reaction HI* → H* + I* on Ru(0001) precovered with 1.9 (Cp) per nm², 1.59 nm² surface supercell | harmonic transition-state theory on r²SCAN+rVV10//rev-vdW-DF2 (remark: the same calculation in rev-vdW-DF2 missed its lab check on clean surfaces' barriers) | decadic logarithm of the forward rate coefficient in s⁻¹ at 200 °C 10.4 | decadic logarithm of the forward rate coefficient in s⁻¹ at 300 °C 10.8 | decadic logarithm of the forward rate coefficient in s⁻¹ at 400 °C 11.1 | log₁₀(k_−1/s⁻¹), reverse step, per site with θ = 1 for each reacting adsorbate, T = 300 °C -10.3